Calculated properties

[PET-OMat-S (machine-learned potential)] ErFeGa5 [P4/mmm] (remark: without LO-TO splitting): top optical phonon = 264 cm⁻¹
[SevenNet-0 (machine-learned potential)] Mg2ZrMnN4 [P2/m] (remark: without LO-TO splitting): top optical phonon = 626 cm⁻¹